Simulation summary

Q: What does harmonic transition-state theory on optB88-vdW//rev-vdW-DF2 give for Mo(CH₂CHCHCH₂)₃(ads) → Mo(CH₂CHCHCH₂)₂(CH₂CHCCH₂)(ads) + H(ads) on Mo(110) at a CH₂CHCHCH₂ precoverage of 1.7 nm⁻² (1.75 nm² cell) (remark: the same calculation in rev-vdW-DF2 missed its lab check on clean surfaces' barriers; any barrier to entering the layer is left out; may be too fast, as any rise to the separated fragments isn't counted)?
A: The log10 of the reaction probability per collision from the gas (300 °C, if the layer doesn't block it) is 0.0.

Q: What does PW6B95-D3(BJ)//ωB97X-D3(BJ) give for the gas-phase reaction between Si(CH₃)₄ and atomic Cl yielding Si(CH₂)(CH₃)₃ and HCl by abstraction (remark: the same calculation in ωB97M-V missed its lab check on activation energies; the saddle lies below the separated products)?
A: The activation enthalpy at 298 K (from separated reactants, doublet path) is -25.2 kJ/mol.